DFT results

formula  symmetry  system  functional  remark  ΔHf [eV/atom]
In4AlPAs4  No. 8  -  r2SCAN  -  -0.43
Sn2Zn3SeTe4  No. 8  -  MS2  doubtful: it includes the strain energy of another functional's geometry  -0.21
wolframite InTaO4  No. 13  -  PBE  -  -2.36
Ti2MoN3  No. 71  -  LDA  doubtful: it includes the strain energy of another functional's geometry  -1.63
rutile-type TaO2  -  -  RPBE  -  -2.40
BaWO3  Pm-3m  -  MS2  doubtful: it includes the strain energy of another functional's geometry  -2.35
In6GeSSe4  -  two-dimensional (2D) nanosheet  LDA  doubtful: it includes the strain energy of another functional's geometry  -0.27
Y2TaNbO8  No. 5  -  LAK  doubtful: it includes the strain energy of another functional's geometry  -3.57
Na2SnCAsO7  P21/m  -  LAK  doubtful: it includes the strain energy of another functional's geometry  -1.70
TiCoNi2Al2  No. 38  -  MACE-MPA-0 (machine-learned potential)  -  -0.46
Ti2NCl  P-6m2  -  PET-OMAD-S (machine-learned potential)  -  -1.28
CdIn2GeO6  No. 187  -  r²SCAN+rVV10  -  -1.54
NiCuSn  No. 156  -  r2SCAN  -  0.17
Sr2HgH6  No. 139  -  PET-OMAD-S (machine-learned potential)  -  -0.31
TaNb3C2N2  No. 6  -  LAK  doubtful: it includes the strain energy of another functional's geometry  -0.76
WMoS4  P-6m2  -  LDA  -  -1.06
RuNiGeSi  No. 31  -  LDA  -  -0.49
Ni4GeSi  No. 12  -  PBEsol  -  -0.32
SrCo2  No. 227  -  PBEsol  -  0.39
GeZr2O6  No. 71  -  PBE  -  -2.49
Hg4TeSe3  No. 215  -  PBEsol+D3(BJ)  -  -0.13
FeBN2  P-6m2  -  rVV10  -  0.02
ScZnGe  No. 189  -  LDA  -  -0.59
AuCrS2  No. 164  -  r2SCAN  doubtful: it includes the strain energy of another functional's geometry  -0.42